First-principles data

| Formula | Symmetry | System | Method | Result |
|---|---|---|---|---|
| orthorhombic ZnGaAlO₄ | Imma, No. 74 | - | DFT (r2SCAN) | shear modulus 98.0 GPa; Young's modulus 253 GPa; Poisson ratio 0.29; density 5.44 g/cm³; hydrostatic bulk modulus 204 GPa; universal anisotropy index 0.73 |
| trigonal Sr₆N₃Br₂F | P-3m1, No. 164 | - | DFT (r2SCAN) | electron mass (in the ab plane) 0.41 m_e; electron mass (along c) 0.60 m_e |
| rhombohedral KRhO₃ | R-3, No. 148 | - | hybrid DFT (HSE06) | calculated least direct gap 1.76 eV |
| tetragonal Ca₈Bi₅Sb | I-4, No. 82 | antimony-121 Mössbauer spectra | r²SCAN+rVV10 | isomer shift against InSb (Sb) 1.18 mm/s; quadrupole coupling (Sb) -2.07 mm/s; field gradient Vzz (Sb) 4.72 ×10²¹ V/m²; field gradient's asymmetry (Sb) 0.00 |